Calculated properties

Substitutional mercury on the gallium site (Hg_Ga) (site 2 of 3) in Ga6Fe6Sc (C2/m) (1 in every 12 substituted) was studied in DFT-PBEsol (remark: doubtful: it relaxed to a cell whose proportions differ from the given one's by over 8%), where its electronic density of states near the Fermi level (within about 0.4 eV) equals 0.554 states/eV per atom, its degree of spin polarisation around E_F equals -23.20 %, its total magnetization of the cell equals 21.58 Bohr magnetons and its maximum spin magnetic moment on a single atom equals 1.971 Bohr magnetons.
LaZrNi4Ga2 (P-6m2) was studied in PBEsol+SOC, where its electronic density of states near the Fermi level (within about 0.4 eV) equals 0.716 states/eV per atom.
Within DFT-PBEsol, the neutral hydrogen interstitial (H_i) in Ga2In4PdLa (P4/mmm) (simulation box of 32 atoms) is found to have an electronic density of states near the Fermi level (within about 0.4 eV) of 0.309 states/eV per atom.
Substitutional antimony on the silicon site (Sb_Si) in CsCl-type FeSi (1 in every 16 substituted) was studied in DFT-PBEsol, where its electronic density of states near the Fermi level (within about 0.4 eV) equals 0.661 states/eV per atom.
A neutral gallium vacancy (V_Ga) in GaZnSr (Imm2) (simulation box of 24 atoms) was studied in DFT-r2SCAN, where its electronic density of states near the Fermi level (within about 0.4 eV) equals 0.459 states/eV per atom.
Within DFT-PBEsol, substitutional germanium on the silicon site (Ge_Si) (next to 4 Si, 7 Ti and 1 V) in VTi7Si8 (Pmmm) (1 in every 16 substituted) is found to have an electronic density of states near the Fermi level (within about 0.4 eV) of 0.630 states/eV per atom.
V2Ti6CN3 (Cm) was studied in DFT (LDA), where its electronic density of states near the Fermi level (within about 0.4 eV) equals 0.650 states/eV per atom.
Mo substituting for Fe (site 3 of 4) in Fe4Co7Pt3 (P4mm) (12.5% Mo) was studied in DFT-PBEsol, where its electronic density of states near the Fermi level (within about 0.4 eV) equals 1.035 states/eV per atom, its degree of spin polarisation around E_F equals -42.65 %, its total magnetization of the cell equals 42.35 Bohr magnetons and its maximum spin magnetic moment on a single atom equals 2.728 Bohr magnetons.
Sc4C2SSe (P-6m2) was studied in DFT-HSE06, where its electronic density of states near the Fermi level (within about 0.4 eV) equals 0.030 states/eV per atom.
Substitutional bismuth on the tantalum site (Bi_Ta) in Pt2TaSe6 (P-3m1) (1 in every 4 substituted) was studied in DFT-r2SCAN, where its electronic density of states near the Fermi level (within about 0.4 eV) equals 0.190 states/eV per atom.
Substitutional cadmium on the magnesium site (Cd_Mg) in BiHfMg (I4/mmm) (with 25% cadmium) was studied in DFT-r2SCAN, where its electronic density of states near the Fermi level (within about 0.4 eV) equals 0.411 states/eV per atom.
Substitutional zirconium on the titanium site (Zr_Ti) (14-fold site) in SnTi2 (P63/mmc) (1 in every 24 substituted) was studied in vdW-DF2, where its electronic density of states near the Fermi level (within about 0.4 eV) equals 0.951 states/eV per atom.
Within DFT-r2SCAN, In3Zn8La3 (C2/m) is found to have an electronic density of states near the Fermi level (within about 0.4 eV) of 0.484 states/eV per atom.
Within OFR2, substitutional gold on the zinc site (Au_Zn) (next to 6 Cu, 2 Pd and 4 Zn) in Zn6Cu5Pd (C2/m) (1 in every 18 substituted) is found to have an electronic density of states near the Fermi level (within about 0.4 eV) of 0.277 states/eV per atom.
Al4GaBa2Si3 (P-4m2) was studied in AM05 (remark: doubtful), where its electronic density of states near the Fermi level (within about 0.4 eV) equals 0.352 states/eV per atom.
BaPbCu2Te4 (Imma) was studied in DFT-r2SCAN, where its electronic density of states near the Fermi level (within about 0.4 eV) equals 0.210 states/eV per atom.
Within HSEsol, substitutional zinc on the iron site (Zn_Fe) in FeN2 (Pnnm) (1 in every 8 substituted) is found to have an electronic density of states near the Fermi level (within about 0.4 eV) of 0.131 states/eV per atom.
Within DFT-r2SCAN, a neutral aluminum-on-titanium antisite defect (Al_Ti) in Al3Ru6NbTi2 (P-3m1) (simulation box of 36 atoms) is found to have an electronic density of states near the Fermi level (within about 0.4 eV) of 0.629 states/eV per atom.
CuPd2Co3Se8 (R3m) was studied in DFT (LDA), where its electronic density of states near the Fermi level (within about 0.4 eV) equals 0.492 states/eV per atom.
Zr2HfC2N (P3m1) was studied in DFT-HSE06, where its electronic density of states near the Fermi level (within about 0.4 eV) equals 0.134 states/eV per atom.
The neutral molybdenum self-interstitial (Mo_i) in ReMoW2S8 (Imm2) (simulation box of 24 atoms) was studied in rVV10 (remark: doubtful: the cells may differ in a second way, such as a distortion that only some of them made, so their differences needn't come from the stated change), where its electronic density of states near the Fermi level (within about 0.4 eV) equals 0.339 states/eV per atom.
Within DFT-PBEsol, Pd6FeMg (P4/mmm) is found to have an electronic density of states near the Fermi level (within about 0.4 eV) of 0.867 states/eV per atom, a degree of spin polarisation around E_F of -12.68 % and a maximum spin magnetic moment on a single atom of 3.183 Bohr magnetons.
La5Rh2In (Fmmm) was studied in DFT-PBEsol, where its electronic density of states near the Fermi level (within about 0.4 eV) equals 1.050 states/eV per atom.
Within DFT-r2SCAN, Ta3As (P1) is found to have an electronic density of states near the Fermi level (within about 0.4 eV) of 0.541 states/eV per atom.